Calculated properties

[HSE06] interstitial H near the interface of Al2O3 on cation-terminated In0.5Ga0.5As(001), 4.3 Å into the In0.5Ga0.5As from interface 1, the upper cation-terminated (001) face of In0.5Ga0.5As against Al2O3, bonded to 1 As at charge +1, bonded to 1 Ga at charge -1 (remark: one site in one model; a metastable level; this method missed its lab check): transition level above valence band of In0.5Ga0.5As (0/-1) = 0.36 eV, transition level below conduction band of In0.5Ga0.5As (0/-1) = 0.16 eV, transition level above valence band of amorphous Al2O3 (0/-1) = 2.75 eV, transition level below conduction band of amorphous Al2O3 (0/-1) = 2.69 eV